Formula & Case & Method & Remark & Quadrupole coupling C_Q of ⁶⁷Zn [MHz] & Field-gradient asymmetry η \\
\hline
amorphous InGaZnO4 (cooled at 270 K/ps) & Zn atom (neighbours O at 1.90, 2.00 and 2.04 Å; H at 1.66 Å; nearest metal Ga at 2.80 Å; 1.66 Å from the defect) at an O vacancy holding one H (charge -1; as H on metal; the missing O was bonded to 1 In and 3 Zn; nearest metals In at 1.6 Å, In at 1.8 Å, Zn at 2.0 Å, Zn at 3.6 Å and In at 3.9 Å) & r2SCAN meta-GGA & such values missed their lab check; a learned potential made the glass; metals trap two of the electrons, and in HSE06 such forms are almost never as stable as charge +1; includes a lasting rearrangement of the glass & -21.2 & 0.40 \\